HfMoP₂ (#44), ε_[001] = -2.4%, uniaxial | DFT (PBE) (remark: doubtful) | DOS within ~0.2 eV of E_F 0.180 states/eV per atom
SnSeTe (#156) | SCAN | DOS within ~0.2 eV of E_F 0.504 states/eV per atom | average Fermi velocity 7.332 10⁵ m/s
GeV2C2Sn (P3m1) | DFT (PBEsol) | DOS within ~0.2 eV of E_F 0.887 states/eV per atom
Ni₃Al₄ (#12), ε_[001] = +1%, uniaxial | DFT (PBE) | DOS within ~0.2 eV of E_F 0.502 states/eV per atom | E(ε) − E(0) 0.151 meV atom⁻¹ | uniaxial stress σ (positive in tension) 0.447 GPa